DFT results

## α-cristobalite SiO2(101) slab terminated by 4.9 single Si–OH groups per nm² of surface, etch step (*O)3SiF + CF2(g) → (*O)2SiF-CF2-*O (CF2 inserting into the Si-O back bond), periodic slab with a lateral area of 1.63 nm²
HSE06-D3(BJ)//r2SCAN+rVV10 with a ωB97M-V cluster correction results
remark: not checked against measurements
adsorption energy before reaction (negative if bound): -0.40 eV
reaction energy (from the separated reactants to the product): -0.53 eV